Simulation summary

formula & system & theory & remark & segregation energy from a substitutional site in bulk Cu (negative if bound) (most stable site) [eV] \\
\hline
Al-doped Σ11 (332)[1-10] symmetric tilt grain boundary in fcc Cu & area per solute atom of 1.20 nm² & GGA-PBEsol & the same calculation in r2SCAN missed its lab check & -0.16 \\